Calculated properties

Within DFT-PBE, the (010) surface of Th3Ni4 in Immm (no spin) is found to have a specific surface energy of 0.9 J/m2. Hf2N in P-3m1 was studied in DFT-r2SCAN, where its ρ equals 13.25 g/cm3, its E_coh equals 7.20 eV atom⁻¹ and its density of states at the Fermi energy equals 0.71 per eV per atom. Within PBE, Pt/Pd/Rh(111) at −2% strain, 150 °C is found to have a d-band center ε_d of -2.51 eV, a lowest energy of exchange with the subsurface layer of 0.09 eV, a ν(M–CO) of atop CO of 484 cm⁻¹, a desorption temperature T_des of 409 K and a Θ_CO of 0.25 ML. Mo₂BC in Cmcm was studied in DFT-r2SCAN, where its ρ equals 8.63 g/cm3, its energy relative to competing phases equals 63 meV atom⁻¹, its E_coh equals 6.55 eV atom⁻¹ and its density of states at the Fermi energy equals 0.36 per eV per atom. When it is measured, the density is 8.74 g/cm³ (from unit cell). Within PBEsol, Si: silicon with 2 N and 1 H added, in charge state +1, structure 7f8d68 is found to have an energy relative to the initial configuration of -0.15 eV. ScLaSe₃ in Pnma was studied in the study of doping limits (r2SCAN, against HSE06's band edges), where its p-type doping limit above the VBM equals -0.31 eV, its depth of the n-type pinning level below the bottom of the conduction band equals -0.05 eV and its larger of the n-type and p-type doping limits equals -0.05 eV. Pt3Sn/Pt(111) at −0.7% strain, 100 °C was studied in RPBE energies in a Boltzmann average over cells with 0 to 3 CO, where its Θ_CO equals 0.25 ML. Cu₂ScP₂(011̄1) surface in P3̄m1 was studied in RPBE (remark: on (01−11), nearest to P), where its E_a(H₂(g) dissociative adsorption, RPBE) equals 1.02 eV, its RPBE transition-state energy for H₂ dissociation equals 1.02 eV and its E_ads(dissociated H₂, adjacent fragments, RPBE) equals 0.02 eV. MgCa₁₂O₁₃ in R3̄ was studied in DFT-HSE06, where its calculated E_gap equals 5.4 eV. Pt₂IrSr₆ in P6̄2m was studied in DFT-r2SCAN, where its ρ equals 6.77 g/cm3, its energy relative to competing phases equals 66 meV atom⁻¹, its E_coh equals 3.75 eV atom⁻¹ and its density of states at the Fermi energy equals 0.37 per eV per atom. Within DFT-r2SCAN, PbPd₂La₂ in P4/mbm is found to have a heat of formation of -0.9 eV atom⁻¹. Within r2SCAN+rVV10, SnSr₃Se₄ in Pmm2 is found to have a net magnetization of 0.0 Bohr magnetons per atom. Within PBE, Ni₃Pd/Ni(111) under −1.3% strain is found to have a d-band center ε_d of -1.60 eV, a lowest energy of exchange with the subsurface layer of 0.70 eV, an offset of OH above the linear scaling relation of 0.01 eV and a η(ORR) of 1.45 V. RhAl₂GaO₆ in R3̄ was studied in DD-r2SCANH with spin-orbit coupling, where its calculated E_gap equals 5.1 eV. Within DFT-r2SCAN, AlRhF6 in R-3 is found to have a mean atomic volume of 11 Å3/atom. Within r2SCAN (on a learned potential's structures, which DFT didn't relax again where its forces were small, with any size correction from that potential's own relaxations), Na₂CN₂ in C2/m (ion: Na, by: vacancy, directions: 3) is found to have a 3D Na vacancy migration barrier of 0.44 eV. Cu₅KTe₄ in I4mm was studied in r2SCAN+rVV10, where its ρ equals 6.50 g/cm3, its energy relative to competing phases equals 18 meV atom⁻¹, its E_coh equals 3.42 eV atom⁻¹ and its density of states at the Fermi energy equals 0.38 per eV per atom. α-GeSe was studied in vdW-DF3-opt2, where its heat of formation equals -0.2 eV atom⁻¹. Measurements on it find a formation enthalpy of -50.3 kJ/mol (298.15 K, fluorine combustion calorimetry). Within PET-MAD (on structures that it relaxed, not DFT), Zn₂Ni₃Sr(101̄0) surface in P6/mmm is found to have a dissociative adsorption barrier of gas-phase NH₃ (MLIP, on MLIP-relaxed structures) of 0.00 eV and a dissociation barrier of adsorbed NH₃ (MLIP, on MLIP-relaxed structures) of 0.44 eV. Within r2SCAN+rVV10, SnSrS₃ in Pnma is found to have a mean atomic volume of 23 Å3/atom. In₂Hf₃N₂ in R3̄m was studied in DFT-r2SCAN, where its net magnetization equals 0.0 Bohr magnetons per atom. marcasite-type NiSe₂ was studied in r2SCAN+rVV10, where its heat of formation equals -0.3 eV atom⁻¹. In the lab, NiSe2 (Pa-3) shows a formation enthalpy of -26 kcal/mol (298 K). U2O2TeS in P4mm was studied in DFT-r2SCAN, where its heat of formation equals -2.6 eV atom⁻¹. K2NaScBr6 in P21/c was studied in DFT-HSE06, where its calculated E_g^dir equals 4.80 eV. Al-doped 4H-SiC (10^17.8 cm⁻³) grown at 1600 °C with an anion share of 1 was studied in HSE06 defect energies in mass action (remark: an upper limit), where its log10 of the compensating charge density in cm⁻³ equals 12. La3Ru2Cu2Zn4 in Immm was studied in DFT-r2SCAN, where its net magnetization equals 0.0 Bohr magnetons per atom. InSe: monolayer InSe with 1 F and 2 O added, structure 8ac941 was studied in PBEsol, where its energy relative to the initial configuration equals 0.12 eV. Within r2SCAN+rVV10, Ni₁₂Th₅Ac₂ in P6/mmm is found to have a mean atomic volume of 20 Å3/atom. Within r2SCAN+rVV10, against HSE06's band edges, hydrogen in an interstitial position in SmCsS₂ in R3̄m (remark: 4f levels left out) is found to have an ionisation energy of the defect's deepest level with respect to the closer band edge of 0.85 eV, a depth of the hydrogen interstitial donor level below the conduction band edge of 0.85 eV and a defect acceptor level above the valence band edge of 2.06 eV. Within r2SCAN+rVV10, Pb₂TlO₂Br(001) surface in P4/nmm is found to have a semilocal electron affinity χ = E_vac − E_C of 2.26 eV and a semilocal ionization energy of 3.18 eV. Ru₂AcB₂ in Fddd was studied in DFT-r2SCAN, where its heat of formation equals -0.5 eV atom⁻¹. Within r2SCAN+rVV10, Hg₂Hf₄CN₂ in P3̄m1 is found to have a net magnetization of 0.0 Bohr magnetons per atom.